Simulation summary

We ran LDA on TiV5 in P2/m and found that its density of states within about 0.4 eV of the Fermi level is 1.671 states/eV per atom.
When Al3Co4Si4 in I-43m (fixed Mg3Co4Si4 cell) is calculated with PBEsol, the density of states within about 0.4 eV of the Fermi level is 0.436 states/eV per atom.
We ran SG4 on Mo2C in P-3m1 and found that its density of states within about 0.4 eV of the Fermi level is 0.537 states/eV per atom.
We ran HSE06 on LaYSc2Au4Al4 in C2/m and found that its density of states within about 0.4 eV of the Fermi level is 0.374 states/eV per atom.
We ran r2SCAN on Mg4NbO5 in I4/m and found that its density of states within about 0.4 eV of the Fermi level is 0.407 states/eV per atom.
When Ta8AlGaGe2 in P422 is calculated with HSE06, the density of states within about 0.4 eV of the Fermi level is 0.431 states/eV per atom, the shear modulus (Hill average) is 125.6 GPa, the Young's modulus (Hill average) is 314.4 GPa, the highest zone-centre vibration of the computed cell is 427.8 cm⁻¹, the energy of mixing from Ta4AlGe and Ta4GaGe in the I422 structure is -0.381 meV/atom and the Poisson's ratio (Hill average) is 0.252.
We ran PBEsol on TiAuInGa in Pmmm and found that its density of states within about 0.4 eV of the Fermi level is 0.511 states/eV per atom, its highest zone-centre vibration of the computed cell is 239.8 cm⁻¹ and its energy of mixing from TiAuIn2 and TiAuGa2 in the P4/mmm structure is 27.88 meV/atom.
When AgAlSe2 in Pmn2_1 is calculated with PBEsol+D3(BJ), the density of states within about 0.4 eV of the Fermi level is 0.051 states/eV per atom.
We ran HISS on TaMoRu2Au2 in Amm2 and found that its density of states within about 0.4 eV of the Fermi level is 0.385 states/eV per atom.
When PbO2 in I4_1/amd is calculated with AM05, the density of states within about 0.4 eV of the Fermi level is 0.762 states/eV per atom.
We ran PBEsol on Ti8Mg3Cd in C2/m (remark: doubtful: the average over energy may be far from the value at the Fermi level itself, and can even change the other way) and found that its density of states within about 0.4 eV of the Fermi level is 0.749 states/eV per atom.
When LuHf3Pd4 in Cm is calculated with r2SCAN+SOC, the density of states within about 0.4 eV of the Fermi level is 0.619 states/eV per atom.